Within DFT (r2SCAN), an In atom (neighbours O at 2.02, 2.15, 2.17, 2.22 and 2.45 Å; H at 2.08 Å; nearest metal Ga at 2.97 Å; 2.08 Å from the defect) at interstitial H (charge 0; as H on metal; nearest metals Zn at 1.6 Å, In at 2.1 Å, Zn at 3.2 Å, In at 3.5 Å and Ga at 3.6 Å) in reduced-density amorphous InGaZnO4 (ρ = 4.75 g cm⁻³) (remark: a learned potential made the glass; the structure isn't a minimum in HSE06; this form is never the stable one in HSE06) is found to have a s-like net spin within the atom's PAW radius of -0.008 electrons, a p component of the local spin magnetization in the PAW sphere of 0.001 electrons and a d-orbital spin population in the atom's PAW sphere of 0.016 electrons.

Within HSE06 on r2SCAN geometries, an O atom (neighbours Zn at 2.01 Å (which has 4 O), In at 2.10 Å (5 O), In at 2.12 Å (3 O); 2.85 Å from the defect) at an O vacancy (charge +1; the missing O was bonded to 1 In and 2 Zn; nearest metals In at 1.4 Å, Zn at 2.5 Å, Zn at 2.8 Å, In at 3.0 Å and Zn at 3.2 Å) in amorphous 2:1:3 indium-gallium-zinc oxide (remark: a learned potential made the glass; this form is never the stable one in HSE06) is found to have a s-like net spin within the atom's PAW radius of 0.008 electrons and a p component of the local spin magnetization in the PAW sphere of 0.066 electrons.

An In atom (neighbours O at 2.09, 2.14, 2.24, 2.25, 2.37 and 2.39 Å; nearest metal Ga at 3.14 Å; 4.68 Å from the defect) at an O vacancy (charge +1; the missing O was bonded to 1 In, 2 Ga and 1 Zn; nearest metals Ga at 1.8 Å, In at 2.3 Å, Zn at 2.7 Å, Ga at 2.8 Å and Zn at 3.2 Å) in amorphous 1:4:1 indium-gallium-zinc oxide was studied in HSE06 on r2SCAN geometries (remark: a learned potential made the glass; this form is never the stable one in HSE06), where its s-like net spin within the atom's PAW radius equals 0.003 electrons, its p component of the local spin magnetization in the PAW sphere equals 0.000 electrons and its d-orbital spin population in the atom's PAW sphere equals 0.000 electrons.

Within HSE06 on r2SCAN geometries, a Zn atom (neighbours O at 1.97, 2.02, 2.02 and 2.05 Å; H at 1.78 Å; nearest metal Zn at 2.76 Å; 1.78 Å from the defect) at interstitial H (charge 0; as H on metal; nearest metals Zn at 1.8 Å, Zn at 1.9 Å, In at 2.1 Å, Zn at 2.1 Å and In at 3.2 Å) in amorphous In-Ga-Zn oxide (In:Ga:Zn = 5:1:6) (remark: a learned potential made the glass; the structure isn't a minimum in HSE06; this form is never the stable one in HSE06) is found to have a s-like net spin within the atom's PAW radius of -0.007 electrons, a p component of the local spin magnetization in the PAW sphere of -0.002 electrons and a d-orbital spin population in the atom's PAW sphere of 0.048 electrons.

Within HSE06 on r2SCAN geometries, an H atom (neighbours Ga at 1.67 Å (which has 3 O), Ga at 1.88 Å (3 O); nearest O at 2.71 and 2.72 Å) at an O vacancy holding one H (charge 0; as H on metal; the missing O was bonded to 3 Ga; nearest metals Ga at 1.8 Å, Ga at 1.9 Å, Ga at 2.8 Å, Ga at 2.9 Å and Zn at 3.4 Å) in amorphous gallium zinc oxide with an atomic Ga:Zn ratio of 5:1 (remark: a learned potential made the glass; the structure isn't a minimum in HSE06; this form is never the stable one in HSE06) is found to have a s-like net spin within the atom's PAW radius of 0.021 electrons.

A Zn atom (neighbours O at 1.92, 2.04, 2.05 and 2.07 Å; nearest metal Zn at 2.84 Å; 3.98 Å from the defect) at an O vacancy (charge +1; the missing O was bonded to 1 Ga and 2 Zn; nearest metals Zn at 1.7 Å, Zn at 1.8 Å, Ga at 2.5 Å, Zn at 2.7 Å and Zn at 2.8 Å) in amorphous gallium zinc oxide with an atomic Ga:Zn ratio of 1:5 was studied in HSE06 on r2SCAN geometries (remark: a learned potential made the glass; this form is never the stable one in HSE06), where its s-like net spin within the atom's PAW radius equals 0.002 electrons, its p component of the local spin magnetization in the PAW sphere equals 0.000 electrons and its d-orbital spin population in the atom's PAW sphere equals 0.001 electrons.

A Ga atom (neighbours O at 1.83, 1.84, 1.86 and 1.88 Å; nearest metal Zn at 3.03 Å; 4.47 Å from the defect) at an O vacancy (charge +1; the missing O was bonded to 2 Ga and 1 Zn; nearest metals Ga at 1.6 Å, Zn at 2.0 Å, Ga at 2.5 Å, Zn at 2.9 Å and Ga at 3.1 Å) in amorphous gallium zinc oxide with an atomic Ga:Zn ratio of 2:1 was studied in DFT (r2SCAN) (remark: a learned potential made the glass; this form is never the stable one in HSE06), where its s-like net spin within the atom's PAW radius equals 0.005 electrons, its p component of the local spin magnetization in the PAW sphere equals 0.003 electrons and its d-orbital spin population in the atom's PAW sphere equals 0.001 electrons.

Within HSE06 on r2SCAN geometries, an O atom (neighbours Ga at 1.83 Å (which has 4 O), Ga at 1.85 Å (4 O), Ga at 1.99 Å (4 O); 2.99 Å from the defect) at an O vacancy holding one H (charge 0; as H on metal; the missing O was bonded to 3 Ga; nearest metals Ga at 1.9 Å, Ga at 2.0 Å, Ga at 2.4 Å, Ga at 3.4 Å and Ga at 3.6 Å) in amorphous-phase Ga2O3 (remark: a learned potential made the glass; it may ionize in a larger cell; this form is never the stable one in HSE06) is found to have a s-like net spin within the atom's PAW radius of 0.021 electrons and a p component of the local spin magnetization in the PAW sphere of 0.027 electrons.